DFT results

crystal, symmetry, case, theory, remark, result
Au₂CaGe₂, I4/mmm, -, DFT (r2SCAN), -, density of states within about 0.2 eV of the Fermi level 0.284 states/eV per atom
IrLu, P6₃/mmc, "+2.4% strain along the [0001] axis, no transverse cell relaxation", N12, -, "density of states within about 0.2 eV of the Fermi level 1.004 states/eV per atom; mean Fermi velocity 3.202 10⁵ m/s; energy relative to the unstrained cell 6.631 meV/atom; uniaxial stress, positive in tension 4.211 GPa"
Au₂Mg₃Pt, P4/mmm, -, DFT-PBEsol, -, formation energy -0.66 eV/atom
Sc4PTe4, C2/m, -, DFT (LDA), doubtful: it includes the strain energy of another functional's geometry, formation energy -1.33 eV/atom
PtSSe, C2/m, +1.2% biaxial strain parallel to (100), r2SCAN+D3(BJ), -, volume 21.5 Å³/atom
Ag₂AuZn₃, R-3m, -, DFT-PBEsol, doubtful, Drude plasma energy (along c) 7.050 eV
IrNiGe2, Pmc21, -, DFT (r2SCAN), -, density of states within about 0.2 eV of the Fermi level 0.287 states/eV per atom
AgCsKSb, P2₁/m, -, hybrid DFT (HSE06), -, formation energy -0.46 eV/atom
WGe2, I4/mmm, -, PET-OMAD-S (machine-learned potential), -, elastic constant C44 136.1 GPa; Poisson's ratio (Hill average) 0.202; longitudinal speed of sound in a polycrystal 5.516 km/s; transverse speed of sound in a polycrystal 3.369 km/s; elastic Debye temperature 450.1 K
CuLi, Pm-3m, -, hybrid DFT (HSE06), -, calculated band gap 0.00 eV
K2CaI3Br, Cm, -, DFT-PBEsol, -, formation energy -1.78 eV/atom
Al₂GaN₄Sc, P3m1, pressurized to 6 GPa, HSE06+BSE, -, binding energy of the lowest direct exciton 0.356 eV; energy of the lowest bright exciton 3.933 eV; refractive index at 589 nm with excitons 2.406